Computed values

the Σ51 (551)[1-10] symmetric tilt grain boundary in rock-salt ZrN by r2SCAN → shortest N-N distance 2.97 Å, shortest N-Zr distance 2.14 Å, shortest Zr-Zr distance 2.91 Å